Calculations on Ba8IrPdAu2 in P2/m with r²SCAN yield a field gradient Vzz (Au) of 8.01 ×10²¹ V/m², a field gradient's asymmetry (Au) of 0.48, a quadrupole coupling size (Au) of 106 MHz and a highest NQR line (Au) of 54.9 MHz. With HSE06 + SOC, we obtain for electrons in ZnBeTe2 in I-42d a highest power factor over relaxation time (with a coefficient of at least 100 microvolt per K, 300 K) of 8.1 ×10¹⁰ W/(m K² s). Calculations on CaB5O7F3 in Cmc21 (at 600 K) with r²SCAN yield a median speed (heat carriers) of 2.5 km/s. Calculations on MgRh2Ir in Cmmm with r²SCAN yield a field gradient's asymmetry (Rh) of 0.67.